{"compound": "BiSSbSeTe", "space_group": "Cm, #8", "system": "+2% biaxial strain in the (100) plane", "method": "HSE06+D3(BJ)", "calculated smallest direct gap [eV]": 0.569}
{"compound": "K4SiGeP4", "space_group": "I222", "method": "HISS", "calculated smallest direct gap [eV]": 2.554}
{"compound": "AlCuSTe", "space_group": "I212121, #24", "method": "DFT-HSE06", "calculated smallest direct gap [eV]": 1.786}
{"compound": "KO4TaTl2", "space_group": "Cm, #8", "system": "-0.5% biaxial strain in the (001) plane", "method": "DFT-HSE06", "calculated smallest direct gap [eV]": 4.093}
{"compound": "CdS4Se2Zn5", "space_group": "P3m1, #156", "system": "at 0.5 GPa", "method": "DFT-HSE06", "calculated smallest direct gap [eV]": 2.526}
{"compound": "AsBaISr", "space_group": "R3m, #160", "system": "-0.8% biaxial strain in the (11-20) plane", "method": "DD-RSH-CAM", "calculated smallest direct gap [eV]": 2.533}
{"compound": "8H-SZn", "system": "+1.6% biaxial strain in the (11-20) plane", "method": "evGW@r2SCAN", "calculated smallest direct gap [eV]": 3.792, "measured": "unstrained SZn (8H, P63mc): band gap 3.83 eV"}
{"compound": "InKO2", "space_group": "R-3m, #166", "method": "DFT-HSE06", "calculated smallest direct gap [eV]": 3.874}